Calculated properties

VOCl3 + SiHCl3 → VO(SiCl3)Cl2 + HCl (silylation, gas phase) | r2SCAN-D4//ωB97X-D3(BJ) (remark: not checked against measurements) | activation enthalpy at 298 K relative to the separated reactants on the singlet surface: 163.6 kJ/mol
ligand redistribution HfH3(CH3O)(g) + SiH4(g) → HfH4(g) + SiH3OCH3(g) | r2SCAN-D4//ωB97X-D3(BJ) (remark: not checked against measurements; the saddle lies below the separated products) | activation enthalpy at 298 K relative to the separated reactants on the singlet surface: 66.6 kJ/mol